{"formula": "Bi2SiO5", "sg": "Cmc21", "xc": "HSE06", "calculated least direct gap [eV]": 4.02, "calculated band gap with spin-orbit coupling [eV]": 3.65}
{"formula": "tetragonal BeZnSi2As4 (110)", "sg": "I-4", "xc": "r2SCAN", "semilocal ionisation energy [eV]": 5.33, "semilocal electron affinity [eV]": 3.90}
{"formula": "tetragonal RuCuBe2", "sg": "P4/mmm", "xc": "r²SCAN, from the Fermi surface", "mean plasma frequency [eV]": 5.89}
{"formula": "tetragonal Pu2Tl3 (001)", "sg": "I4/mmm", "xc": "r2SCAN", "surface energy [J/m2]": 0.66}
{"formula": "monoclinic ordered ZnSiAs0.5P1.5", "sg": "C2", "xc": "r2SCAN", "volume [Å³/atom]": 19.5}
{"formula": "trigonal Na2CdS2", "sg": "P3m1", "case": "gap: HSE06, wavelength: 589, thickness: 500", "xc": "r²SCAN with independent particles and HSE06's gap", "spread of the onset of absorption between polarisations [eV]": 0.13, "absorption coefficient at 589 nm [per μm]": 0.89, "limiting solar efficiency of a film 500 nm thick [%]": 19.6, "electronic permittivity by independent particles": 4.60}
{"formula": "Lu3Ni2Ga4", "sg": "P-6", "case": "(12-31) surface, no spin", "xc": "r2SCAN", "surface energy [J/m2]": 1.52}
{"formula": "cubic AgAl5O8 (100)", "sg": "F-43m", "xc": "r²SCAN+rVV10", "ionization energy [eV]": 3.76}
{"formula": "hexagonal Y6MnBi2 (11-20)", "sg": "P-62m", "xc": "RPBE", "adsorption energy of H by RPBE [eV]": -0.94, "adsorption energy of CH3 by RPBE [eV]": -0.01, "adsorption energy of H less that of CH3 by RPBE [eV]": -0.93}
{"formula": "AgZn2InS4", "sg": "I-4", "xc": "r2SCAN", "electronic permittivity by r2SCAN": 5.97}
{"formula": "orthorhombic NbSi (100)", "sg": "Cmcm", "case": "slab: large", "xc": "the study of adsorption in BEEF-vdW (on RPBE's structures)", "spread of the adsorption energy of N over BEEF-vdW's ensemble [eV]": 0.25}
{"formula": "cubic Pd3Ga", "sg": "Pm-3m", "xc": "r2SCAN", "bulk modulus [GPa]": 177}
{"formula": "orthorhombic FeNiSi (100)", "sg": "Pnma", "xc": "r2SCAN", "surface energy [J/m2]": 2.25}
{"formula": "monoclinic Li6Er(BO3)3", "sg": "P21/c", "xc": "r2SCAN", "remark": "4f moments left out", "volume that the loosest Li atom takes up [Å³]": -0.4, "change of the cell's net moment with one Li atom removed [μB]": 0.99}
{"formula": "rhombohedral Tl2Mg(CO3)2", "sg": "R-3", "xc": "r²SCAN+rVV10", "calculated band gap [eV]": 2.87}
{"formula": "monoclinic Fe5AlSi4", "sg": "P21", "xc": "r2SCAN", "shear modulus [GPa]": 120, "Young's modulus [GPa]": 297}